DFT results

With r²SCAN, we obtain for La₂Zn₄InAl₃ (space group P4̄m2, #115) a plasma frequency of 4.59 eV, a rms Fermi velocity of 7.42 ×10⁵ m/s, a resistivity times mean free path of 18.6 ×10⁻¹⁶ Ω m², a lowest plasma frequency of 3.60 eV, a highest plasma frequency of 5.02 eV and a resistivity times mean free path along best axis of 16.4 ×10⁻¹⁶ Ω m².